First-principles data

When K₂CaMnV₂O₈ in P3̄m1, trigonal is calculated with r2SCAN meta-GGA, the atomic volume is 13.8 Å³/atom.
When W2TiMoS8 in P3m1 (-1.6% biaxial strain in the (0001) plane) is calculated with BEEF-vdW, the atomic volume is 19.3 Å³/atom.
We ran DFT (PBEsol) on HT-TiPtGe in Pnma, orthorhombic (+4.5% shear, axes [001] and [100]) (remark: doubtful: the average over energy may be far from the value at the Fermi level itself, and can even change the other way) and found that its DOS within ~0.4 eV of EF is 0.469 states/eV per atom.
We ran HSE06+D3(BJ) on TaSe₂ in R3m, rhombohedral (at 6 GPa) and found that its elastic tensor component C13 is 34.94 GPa, its elastic tensor component C33 is 168.4 GPa, its elastic tensor component C44 is 43.48 GPa and its polycrystalline Poisson's ratio ν (Hill average) is 0.244.
We ran r2SCAN+rVV10 on TaO₂ in P3̄m1, trigonal and found that its DOS within ~0.2 eV of EF is 0.700 states/eV per atom and its Fermi-surface average of vF is 3.123 10⁵ m/s.
When TiTaRu₂Si₄ in P4mm, tetragonal is calculated with r2SCAN meta-GGA, the density ρ is 7.653 g/cm³, the mean nearest-neighbour distance is 2.556 Å, the lattice parameter along the a axis is 3.780 Å, the c-axis length is 8.251 Å and the mean first-shell distance at the Si site is 2.859 Å.
We ran HSE06 hybrid DFT on Sr₃Sn₂O₇ in Cmcm, orthorhombic and found that its theoretical E_gap is 4.04 eV.
When TiRhAgSn in F4̄3m, cubic is calculated with HISS (remark: doubtful: the cell is unstable against strain in DFT), the elastic tensor component C11 is 160.5 GPa, the elastic tensor component C12 is 172.0 GPa and the elastic tensor component C44 is 53.04 GPa.
When BaLuP₂O₈ in P3̄m1, trigonal is calculated with r2SCAN+D4, the atomic volume is 15.5 Å³/atom.
We ran r2SCAN meta-GGA on Ca₆HfS₈ in Fm3̄m, cubic (+3% uniaxial deformation along [111], cell otherwise fixed) and found that its electron effective mass is 0.60 m_0.
We ran r2SCAN meta-GGA on HfTiRhCu3 in P4mm (on the lattice of HfTiRhAu3) and found that its mean nearest-neighbour distance is 2.760 Å and its mean first-shell distance at the Cu site is 2.904 Å.
We ran SOGGA11 on SnCd3Se4 in I4/mmm (-2% biaxial strain in the (001) plane) and found that its DOS within ~0.2 eV of EF is 0.159 states/eV per atom, its energy relative to the unstrained structure is 11.14 meV per atom and its ⟨σ∥⟩ (tension positive) is -3.519 GPa.
When Sr₂MoAgO₆ in C2/m, monoclinic (in the unit cell of Ba₂MoAgO₆) is calculated with r2SCAN-L, the DOS within ~0.2 eV of EF is 0.484 states/eV per atom.
We ran HSE06 hybrid DFT on Li₂PdSe₂ in Cmc2₁, orthorhombic and found that its theoretical smallest valence-to-conduction band gap at the same k-point is 2.044 eV.
We ran WC on W6Ni7 in R-3m (+1.5% biaxial strain in the (0001) plane, other dimensions held) and found that its DOS within ~0.4 eV of EF is 1.125 states/eV per atom.
When Au₂In₂Sb in P3m1, trigonal is calculated with DFT (PBEsol), the DOS within ~0.2 eV of EF is 0.402 states/eV per atom.
When V₅MnFe₄ in P4/mmm, tetragonal (biaxial ε∥ = -1.5%, (001) plane) is calculated with CHGNet 0.3.0 (machine-learned potential), the atomic volume is 11.8 Å³/atom.
We ran SCAN+rVV10 on Sc₄BP₂ in I4/mmm, tetragonal and found that its DOS within ~0.2 eV of EF is 0.568 states/eV per atom.
We ran PET-OMat-S (machine-learned potential) on VMo₂ in P3̄m1, trigonal and found that its bulk modulus is 231 GPa.
When MnFePtNi in P4mm, tetragonal (at 3 GPa) is calculated with DFT (PBEsol) (remark: not the ground state), the relative change in volume ΔV/V0 is -1.555 %.
When F in R-3m (at 6 GPa) is calculated with SevenNet-0+D3(BJ) (machine-learned potential) (remark: doubtful: it relaxed to a cell whose proportions differ from the given one's by over 8%), the atomic volume is 12.6 Å³/atom.
We ran DFT (PBEsol) on SrCaN4 in C2 and found that its elastic-constant Debye temperature TD is 421.8 K.
We ran AM05 on TaPt2Al5 in I4/mmm (remark: doubtful: it includes the strain energy of another functional's geometry) and found that its formation energy per atom is -0.59 eV atom⁻¹.
When In₃Se₂S in P3m1, trigonal is calculated with MACE-MPA-0+D3(BJ) (machine-learned potential), the elastic tensor component C44 is 9.48 GPa and the polycrystalline Poisson's ratio ν (Hill average) is 0.264.
When Co3CuAl4 in P2/m (+3.6% uniaxial strain along [001], other dimensions held) is calculated with mBEEF, the DOS within ~0.2 eV of EF is 0.471 states/eV per atom, the energy relative to the unstrained structure is 13.56 meV per atom and the uniaxial stress (tension positive) is 10.11 GPa.
When Hf₂VC₂N in Imm2, orthorhombic is calculated with r2SCAN meta-GGA, the atomic volume is 11.2 Å³/atom.
When K2OsBr6 in Fm-3m (+2% uniaxial strain along [111]) is calculated with r2SCAN meta-GGA, the lattice parameter along the a axis is 10.38 Å, the density ρ is 4.436 g/cm³, the mean nearest-neighbour distance is 2.748 Å, the shortest center-to-vertex distance in the Os coordination polyhedron is 2.492 Å, the maximum first-shell Os–neighbour separation r_max is 2.492 Å and the average Poisson strain is -0.432 %. As measured, unstrained K2OsBr6 (I1_1 type, cubic, Fm-3m) has a = 10.37 Å.
When CaAuZn₂Ga in I4mm, tetragonal is calculated with HSE06 hybrid DFT, the theoretical E_gap is 0.00 eV.
We ran DFT (PBEsol) on AgCu in P2₁/m, monoclinic (+1.5% [001] uniaxial strain) and found that its atomic volume is 14.1 Å³/atom.
We ran optB88-vdW on Ca₃Nb₂O₈ in R3̄m, rhombohedral (remark: doubtful: it includes the strain energy of another functional's geometry) and found that its formation energy per atom is -3.23 eV atom⁻¹.
When HfPt₂Se₄Te₂ in Cm, monoclinic is calculated with HSE06+D3(BJ), the theoretical E_gap is 0.46 eV.
When O'3-NaNiO₂ is calculated with HSE03, the theoretical E_gap is 1.58 eV.